Calculated properties

Compound, Space group, System, Method, Remark, Result
bare (111)-oriented Rh, -, "band of the antisymmetric Rh-O stretch of O bonded to three Rh (2 modes per cell) at the reacting site after the step OMe* → O* + CH3* (earlier: OMe is adsorbed alone), 1.0 nm² supercell", r2SCAN+rVV10, such values missed their lab check in r2SCAN+rVV10; the product may have lower forms, intensity-weighted band centre (harmonic) 390 cm⁻¹; harmonic frequency with H replaced by D 390 cm⁻¹
"fluorinated monoclinic HfO2(-111), with 18.3 F per nm²", -, "Si atom (bonded to 3 H and N; Si-N 1.75 Å; one of 2 alike) of intact adsorbed trisilylamine, coverage 0.76 per nm²", PBEsol ΔSCF on r2SCAN+rVV10 geometries, "not checked against measurements; the surface is metastable, as it has a lower form; a bond of the surface opens", shift in Si 2p3/2 binding energy from that of Si bonded to 3 H and N in SiH3(NSi2H6) vapor -0.45 eV
"metal-insulator-metal stack (amorphous HfO2, W(110) electrodes, O excess of 6.2 atoms/nm²)", -, W atom (bonded to 3 O at 2.07 to 2.29 Å and 6 W at 2.71 to 3.31 Å; bonded to the added O; in the electrode's outer plane) at interstitial O (1.3 Å outside the electrode's outer plane) in a stack, r2SCAN ΔSCF, "atoms' shifts narrowly missed their lab check; one small model of the interface; the stack has a lower, rebuilt form; includes a wider rearrangement of the stack", W 4f CLS vs. the same atom with the defect absent 0.48 eV
bare (110)-oriented Mo, -, "band of the Si-Cl stretch of Cl bonded to Si (mixed with the symmetric Mo-Si stretch of Si bonded to Cl and three Mo; one mode per cell) at the reacting site before the step SiH2Cl* → SiH2* + Cl* (earlier: SiH2Cl2 dissociates at its bond to Cl), 1.1 nm² supercell", r2SCAN+rVV10, -, mean bond distance of the stretching bonds 2.056 Å; Cartesian interatomic force constant along the bond 14.6 eV/Å²; contribution of the assigned motion to the band 72 %
extra H atom at an interstitial site near the amorphous Y2O3/amorphous SiO2 interface, -, "distance to interface 1 = 3.8 Å, in a-Y2O3, CN(O) = 1 at q = +2, CN(Y) = 3 at q = -1, E_F - E_VBM(a-Y2O3) = 0, μ referenced to H2 molecules", HISS, one site in one model; its depth differs with its charge; not checked against measurements, defect formation energy in charge state -1 3.47 eV
alpha-quartz SiO2, P3221, "Sn on Si's site next to interstitial Cu, charge 0, spin 1/2, about C1 symmetry, nucleus: Cu with 3 O at 1.97 to 2.05 Å, part of the defect, 3.0 Å from the atom with the most spin", PBEsol on HSE06 geometries, transition-metal guests' couplings missed their lab check; this charge is never the stable one, ⁶³Cu isotropic hyperfine constant -26.9 MHz; axial hyperfine parameter b of copper-63 (A∥ = a_iso + 2b) -12.6 MHz
N vacancy near the interface of SiO2 on Si3N4 (model 2), -, "a-Si3N4 side, 2.2 Å from interface 2, site with 3 Si nearest neighbors", TASK, one site in one model; the defect moves or rebonds away from this site; the same calculation in HSE06 missed its lab check, U_eff (q = -2) -1.13 eV
TiCl4 on Al-terminated Al3Ti(110) with 7.1 preadsorbed CH3 per nm², -, 1.4 nm² surface supercell, r2SCAN+rVV10//rev-vdW-DF2, the same calculation in rev-vdW-DF2 missed its lab check on clean surfaces; the layer has a lower arrangement that the search missed; the layer is metastable; it binds differently on the clean surface, shift in adsorption energy vs. the clean surface (positive if weaker) 2.11 eV
wurtzite AlN co-doped with Be (16.7% of cation sites) and Ge (16.7% of cation sites), -, "zero stress, single Al32Be8Ge8N48 SQS, lowest-energy unconstrained switching path found, 48 f.u. reversed", r2SCAN+rVV10, not checked against measurements, polarization switching barrier 89.8 meV per formula unit
amorphous InGaZnO_x (In/Ga/Zn molar ratio 1/4/1), -, "O atom (bonded to 2 In and 2 Zn at 2.01 to 2.20 Å), no defects, quench #8", LAK on r2SCAN geometries, such values missed their lab check; a learned potential made the glass, C_Q (e²qQ/h) of ¹⁷O 1.92 MHz
Pt(111) (clean surface), -, "ordered monolayer of the phosphonic acid C6H2F5O3P (R-PO(OH)2 → RPO3H* + ½ H2, R = pentafluorophenyl), molecules packed at 4.28 per nm², 2 to a cell", r2SCAN+rVV10 on rev-vdW-DF2 geometries, this kind of calculation missed its lab check; such changes were mostly too negative, work function shift ΔΦ on coating -0.44 eV
(0001)-oriented hexagonal La2O3 with a hydroxylated surface (OH coverage: 10.0 nm⁻²), -, "band of the O-H stretch of weakly hydrogen-bonded OH bonded to three La (the higher in wavenumber of 2 such; one mode per cell) at the reacting site after the step O-HfCl3* + H2O → O-HfCl2(OH)* + HCl (earlier: HfCl4 binds at O-H and loses Cl as HCl), 1.2 nm² supercell", r2SCAN+rVV10, such values missed their lab check in r2SCAN+rVV10; one of several forms of this termination; the product may have lower forms; rough for a hydrogen-bonded group, Morse-estimated fundamental ν_01 3543 cm⁻¹